Crystal & Case & Method & Remark & C 1s XPS binding energy referred to the vacuum level of the surface before adsorption and calibrated to a single measured peak [eV] \\
\hline
amorphous SiO2 with 4.1 Si-CH3 per nm² & surface C atom (bonded to 3 H, and to C of the adsorbate; 0.8 Å below the adsorbate-free surface's top heavy atom) beside reacted C2H4 (turned into C3H7 (with CH3 from the slab, on Si)), coverage 0.69 per nm² & PBEsol ΔSCF on r²SCAN+rVV10 geometries & its lab check passed, but had no case like this; one small patch, and a learned potential made the glass; other products may be lower & 289.49 \\